Hg<sub>4</sub>SeS<sub>2</sub>Te in Pm, no. 6 was studied in HSE06, where its ΔH<sub>f</sub> equals -0.24 eV atom⁻¹.

Ca<sub>2</sub>Pd in I4/mcm, no. 140 was studied in LDA, where its ΔH<sub>f</sub> equals -0.53 eV atom⁻¹.

Within r2SCAN-L, RbNa<sub>2</sub>F<sub>3</sub> in Immm, no. 71 (remark: doubtful: it includes the strain energy of another functional's geometry) is found to have a ΔH<sub>f</sub> of -2.80 eV atom⁻¹.

Within r²SCAN, Al<sub>3</sub>B<sub>2</sub>NP<sub>4</sub> in R3m, no. 160 is found to have a ΔH<sub>f</sub> of -0.47 eV atom⁻¹.

Within optB88-vdW, CsY<sub>2</sub>TlSe<sub>4</sub> in P-6m2, no. 187 is found to have a ΔH<sub>f</sub> of -1.67 eV atom⁻¹.

Within PET-OMAD-S (machine-learned potential), RhPt<sub>3</sub> in Pmmm, no. 47 is found to have a ΔH<sub>f</sub> of -0.02 eV atom⁻¹.

Within HSE06, Al<sub>3</sub>TiRh<sub>4</sub> in P4/mmm, no. 123 is found to have a ΔH<sub>f</sub> of -1.29 eV atom⁻¹.

Within r2SCAN+D3(BJ), Ga5N4 in R-3m is found to have a ΔH<sub>f</sub> of -0.13 eV atom⁻¹.